Within harmonic transition-state theory on optB88-vdW//rev-vdW-DF2, the reaction Sc(MeCp)* + H* → Sc* + MeCpH* on Al/Sc-terminated Al3Sc(111) (MeCpH: 1-methylcyclopentadiene) (remark: the same calculation in rev-vdW-DF2 missed its lab check on barriers; only an estimate, as no saddle converged) is found to have a log10 of the forward rate constant in s⁻¹ (200 °C, per site at unit coverages) of -17.6, a log10 of the forward rate constant in s⁻¹ (300 °C, per site at unit coverages) of -12.5, a log10 of the forward rate constant in s⁻¹ (400 °C, per site at unit coverages) of -8.9 and a log10 of the backward rate constant in s⁻¹ (300 °C, per site at unit coverages) of 7.9.
loss of one I atom from adsorbed AlH3I to the surface, forming AlH3* and I*, on Al-terminated Al3Ti(110) was studied in harmonic transition-state theory on optB88-vdW//rev-vdW-DF2 (remark: the same calculation in rev-vdW-DF2 missed its lab check on barriers), where its log10 of the forward rate constant in s⁻¹ (200 °C) equals 9.7, its log10 of the forward rate constant in s⁻¹ (300 °C) equals 10.2, its log10 of the forward rate constant in s⁻¹ (400 °C) equals 10.5 and its log10 of the backward rate constant in s⁻¹ (300 °C, per site at unit coverages) equals 9.8.